Calculated properties

tetragonal Pb2FeTaO6 [I4mm], (001) surface / r2SCAN (remark: may be polar) / specific surface energy 0.99 J m-2
CoAuO2 [P63/mmc], wavelength: 530, thickness: 600, diameter: 10, bias: 0.5, gap: HSE06, bands: semilocal / AMSET (on r2SCAN+U's bands) / photodiode electron mobility μ_n 353.6 cm²/Vs / μ_p in the photodiode 352.6 cm²/Vs
NaSc2ZrO2N2 [R-3m] / r2SCAN+rVV10 / mass per unit volume 4.72 g/cm3 / signed distance to the hull of all other phases (positive above) 23 meV atom⁻¹ / cohesive energy of the solid 6.51 eV per atom / total DOS at the Fermi energy 0.12 per eV per atom
orthorhombic CsPb2I5 [Cmmm] / r2SCAN+rVV10 / static dielectric constant κ 47.1
tetragonal CuInGe2N4 [I-4] / r2SCAN+rVV10 / shear modulus of elasticity 76 GPa / E 200 GPa
tetragonal Be4SiAs2Se3 [I-4m2], temperature: 300 / r2SCAN / κ_L,c(300 K) from DFT (r2SCAN) + phonon BTE 49.81 W/m·K / r2SCAN isotope effect P = (κ_pure − κ_nat)/κ_nat on the lattice thermal conductivity at 300 K 54.9 %
rhombohedral LiGa6Si [R-3m] / r2SCAN / net magnetic moment μ 0.00 μB/atom
rhombohedral HgNiO3 [R-3] / r2SCAN+U / net magnetic moment μ 0.00 μB/atom
triclinic CuCdSi3Sb5 [P1], temperature: 300 / Boltzmann equation in r2SCAN+rVV10 / average lattice thermal conductivity at 300 K (r2SCAN+rVV10) 8.2 W/m·K / worst-direction phonon thermal conductivity k_ph at 300 K (Boltzmann transport, r2SCAN) 7.89 W/m·K / ratio of κ_L in the most conductive direction to that in the least conductive at 300 K (Boltzmann transport, r²SCAN) 1.09 / average phonon linewidth-to-frequency ratio at 300 K from the Boltzmann transport equation with r2SCAN 0.86 % / proportion of κ_L due to wave-like phonon tunnelling at 300 K (Boltzmann equation, r2SCAN) 0.71 %
tetragonal MgIn [P4/mmm] / r2SCAN / mass per unit volume 5.09 g/cm3 / signed distance to the hull of all other phases (positive above) -10 meV atom⁻¹ / cohesive energy of the solid 2.19 eV per atom / total DOS at the Fermi energy 0.36 per eV per atom
orthorhombic Si3C4 [Pbam] / r2SCAN+rVV10 / B_0 234 GPa
hexagonal Ra3GeO [P63/mmc] / r2SCAN+rVV10 / average volume per atom 33.1 Å3/atom